LAK on r²SCAN geometries run on reduced-density amorphous InGaZnO4 (ρ = 4.75 g cm⁻³), Zn atom (bonded to 4 O; 3.97 Å from the defect) at interstitial H (charge -1; as a hydroxyl; nearest metals Ga at 2.5 Å, Zn at 2.5 Å, Ga at 2.9 Å, Zn at 2.9 Å and Zn at 3.2 Å) (remark: such values missed their lab check; a learned potential made the glass; metals trap two of the electrons, and in HSE06 such forms are almost never as stable as charge +1; includes a lasting rearrangement of the glass) finished: quadrupole coupling C_Q of ⁶⁷Zn = 23.8 MHz